Formula  Symmetry  System  Method  Remark  Result
MoCrCN  P3̄m1, No. 164  -  mBEEF  -  mean density of states in a window of roughly ±0.4 eV centred on EF 0.390 states/eV per atom
Pt₈W₃Mo  C2/m, No. 12  -  TM  -  calculated band gap 0.00 eV
FeCaBaN₂  C2/m, No. 12  -  PET-OMat-S (machine-learned potential)  not the ground state  Hill-averaged shear modulus GH 24.36 GPa; E_Hill 63.01 GPa; ν (Hill average) 0.293; isotropic aggregate VP 4.354 km/s; S-wave velocity of the polycrystalline material 2.354 km/s; θD^el 289.4 K
AlCu₃Ti₂  P6₃/mmc, No. 194  -  HSE  -  mean density of states in a window of roughly ±0.4 eV centred on EF 0.403 states/eV per atom; spin polarisation in the vicinity of the Fermi level -2.77 %; maximum local spin moment 1.338 μ_B
IrCu7  Fm-3m  Ag substituting for Cu (next to 10 Cu and 2 Ir), 1 in 28  BEEF-vdW  -  mean density of states in a window of roughly ±0.4 eV centred on EF 0.481 states/eV per atom
Zr4Cu3  I4/mmm  (101) surface, 12.7 Å film  r²SCAN  -  surface energy 2.08 J/m2
NiPdFe  I4mm, No. 107  -  GGA-PBEsol  -  elastic constant C12 100.2 GPa; elastic constant C13 170.2 GPa; elastic constant C33 278.6 GPa; elastic constant C44 119.5 GPa; maximum local spin moment 2.802 μ_B; ν (Hill average) 0.315
Sr-åkermanite (MgSr₂Si₂O₇)  P4̄2₁m, No. 113  La replacing Sr, 1 out of 8  r2SCAN+rVV10  -  ΔE_sub 1.50 eV